At the LAK on r2SCAN geometries level, a Zn atom (neighbours O at 1.90, 1.98 and 2.10 Å; H at 1.68 Å; nearest metal Zn at 2.78 Å; 1.68 Å from the defect) at an O vacancy holding one H (charge 0; as H on metal; the missing O was bonded to 1 Ga and 3 Zn; nearest metals Ga at 2.0 Å, Zn at 2.0 Å, Zn at 2.3 Å, Zn at 2.6 Å and Ga at 3.5 Å) in amorphous Ga-Zn oxide (Ga:Zn = 1:2) (remark: a learned potential made the glass; this form is never the stable one in HSE06) shows a net s spin on the atom (in its PAW sphere) of 0.004 electrons, a net p spin on the atom (in its PAW sphere) of 0.006 electrons and a net d spin on the atom (in its PAW sphere) of 0.002 electrons.

At the ωB97X-D3(BJ) level, gaseous YOF⁻ (doublet, anion of: fluorooxoyttrium) shows a Y-O distance of 1.856 Å, a Y-F distance of 2.098 Å and a F-Y-O angle of 115 degrees.

According to HSE06 on r2SCAN geometries, crystalline germanium (Fd-3m) doped to 1.4×10²¹ cm⁻³ with substitutional boron (3.12 atomic percent) (periodic array of neutral dopants, at the undoped r2SCAN lattice, no spin-orbit coupling, conduction band edge taken at L) (remark: not checked against measurements) has a Fermi level below the valence band edge (undoped host with as many holes in jellium) of 0.492 eV.

At the BEEF-vdW on rev-vdW-DF2 geometries level, an ordered monolayer of the thiol C18H38S (R-SH → RS* + ½ H2, R = octadecyl) on bare Ag(111) surface (4.63 molecules per nm², 1 per cell) (remark: this kind of calculation missed its lab check; without the metal adatoms that real thiolates bind; such changes were mostly too negative) shows a change in work function on coating of -0.35 eV.

At the r2SCAN-D4/SMD//B3LYP-D4 with no outer waters level, the aqueous conversion of [Pb(HO2)(H2O2)(OH)] (distorted trigonal pyramidal, singlet, ligand bound by 1 O and 1 OH, protonated at O ×2 and coordinated O) to [Pb(HO2)2(H2O)2] (seesaw, singlet, ligand bound by 2 O, protonated at O ×2) (balanced by liquid water; ligand, in any protonation state: peroxide) (remark: not checked against measurements) shows a standard Gibbs energy change at 25 °C of 4.9 kJ/mol.

At the transition-state theory on HSE06-D3(BJ)//r2SCAN+rVV10 level, the reaction O-H* + SiHCl3 → O-SiCl3* + H2 on a-SiO2 slab with 4.1 surface OH per nm² (1.45 nm² cell, gas at 10 Pa) (remark: r2SCAN+rVV10 missed its lab check on sticking probabilities; one patch of a glass that a learned potential made; the slab has a lower form; with estimated vibrations) shows a log10 of the rate constant of the reaction from the adsorbed state in s⁻¹ (250 °C) of -1.9.

According to r2SCAN, an In atom (bonded to 6 O; 3.94 Å from the defect) at interstitial H (charge -1; as H on metal; nearest metals In at 1.9 Å, In at 2.0 Å, Zn at 3.1 Å, Zn at 3.2 Å and In at 3.3 Å) in amorphous phase of In-Ga-Zn-O with 2:1:2 cation stoichiometry (remark: not checked against measurements; a learned potential made the glass; the structure isn't a minimum in HSE06; usually not the lowest form at this charge; without the cell's charged background, about 0.2 eV higher per unit of positive charge; with the core hole its sign may differ) has an initial-state In 1s binding-energy shift (relative to its element's mean in the defect-free film) of 0.41 eV and an initial-state In 1s binding-energy shift (relative to the same atom without the defect) of 0.06 eV.

According to RPBE on rescaled rev-vdW-DF2 geometries, C out-diffusion at Si-terminated PtSi(011) (axes b < a < c, 1.3 C atoms/nm², from its most stable site up to 2.37 Å deep to that on the surface) (remark: not checked against measurements; a host atom moved far off its site; the saddle leads to a state with a displaced host atom) has an overall barrier (without zero-point energy) of 0.55 eV.

According to ωB97M-V//r2SCAN+rVV10, the reaction Zn(dmae)* + Hdmae(g) → Zn(dmae)2* + H* (on O) (dmae = 2-dimethylaminoethoxide) at a top Zn atom (originally bonded to 3 O) on wurtzite-type ZnO(10-10), clean surface (1.34 nm² cell) (remark: not checked against measurements; crowded by its periodic images) has a reaction energy of the ligand's uptake of -2.64 eV.

At the PBEsol + a wind-force scattering model level, the jump of one solute Sb atom into a neighboring Nb vacancy in Nb [Im-3m] (2.86 Å jump with fractional vector 0.5, 0.5, 0.5) (remark: the same calculation in r2SCAN missed its lab check; its sign is often wrong in transition metals) shows an electron-wind coefficient K, the wind's effective charge times the resistivity (negative if pushed along the electron flow) (current along the jump) of 94 μΩ cm.

According to B3LYP-D4/C-PCM, the first transition state in the aqueous cleavage of the Si-O bond of SiF3-OSi(OH)3 (a cluster model of SiO2) by HCl (3 further explicit waters, etchant at 1 mol/L, its parts already together, associative path; at this point: Si-Cl forms and Si-O forms) has a Si-O distance (bond to the leaving group) of 1.641 Å and a magnitude of the imaginary frequency of 68 cm-1.

At the r2SCAN+rVV10 level, the reaction NH2(g) + H* → NH3(g) (abstraction by a radical) at a surface Si atom on 4H-polytype SiC(11-20) covered by H (1.07 nm² cell) (remark: not checked against measurements) shows an adsorption energy before reaction (negative if bound) of -0.21 eV, a reaction energy (from the separated reactants to the separated products) of -0.91 eV, a reaction energy (from the separated reactants to the adsorbed products, before desorption) of -1.12 eV and a desorption energy of the gaseous product of 0.21 eV.

According to optB88-vdW//rev-vdW-DF2, SiClCH2CHCH2(ads) → CH2CHCH2(ads) + SiCl(ads) on NiSi2(111) with Si termination (remark: not checked against measurements) has a reaction energy (each species adsorbed separately) of 0.43 eV.

According to DD-RSH-CAM, a niobium dopant on a zirconium site in rhombohedral Pb2ZrTiO6 (lead zirconate titanate 50/50) [R3m] (remark: this method missed its lab check) has a highest stable charge of 1 e.

According to rev-vdW-DF2, Ru(C2H4)Cl3 adsorbed on the Ru(0001) surface (remark: this method missed its lab check; some starts fell apart, so it may be short-lived) has a formation energy (against Ru(s), CH4(g), HCl(g) and H2(g)) of -1.96 eV.

According to r2SCAN-D4//PBE0-D3(BJ), the gas-phase reaction GeH3(vinyl) → GeH2 + C2H4 (remark: not checked against measurements) has a reaction enthalpy at 298 K of 151.6 kJ/mol.